DFT results

transition-state theory on HSE06-D3(BJ)//r2SCAN+rVV10 run on a-Al2O3 with an OH site density of 7.2 sites/nm², reaction [C4H12NSi]* + Mo(cht)(CO)3 → [C4H12NSi]Mo(cht)(CO)2* + CO (Mo(cht)(CO)3 = tricarbonyl(cycloheptatriene)molybdenum) at a full inhibitor layer of bis(dimethylamino)dimethylsilane (bound by SiMe2(NMe2)2 + H* → SiC4H12N* + C2H7N; 1.8 per nm²), less one molecule per cell,, 1.11 nm² supercell, gas pressure 10 Pa (remark: not checked against measurements; from a constrained structure, not a true saddle; one patch of a glass that a learned potential made; the constraint may raise the top; the slab has a lower form; with estimated vibrations) finished: log10 of the forward rate constant from the adsorbed state (s⁻¹) at 250 °C = -5.3